Task: estimate the hybrid DFT (HSE06) result for vanadium diantimonide (No. 140) ((110) plane strained biaxially by -2%).
Answer: lowest zone-centre optic mode frequency (negative when imaginary) 125.6 cm-1

Q: What does RPA@r²SCAN give for LaAgCdAs2 (P3m1)?
A: The formation energy from the elements is -0.74 eV/atom.

Q: What does SCAN give for CoCuIn$_3$ (No. 156) ((11-20) plane strained biaxially by +2%)?
A: The N(E) within ~0.2 eV of E$_F$ is 0.352 states/eV per atom.

Task: estimate the PET-MAD-S 1.6 (machine-learned potential) result for AsBa$_2$F$_2$SbZn$_2$ (No. 99) (uniaxially strained by -1% along [100]).
Answer: average volume per atom 22.7 Å3/atom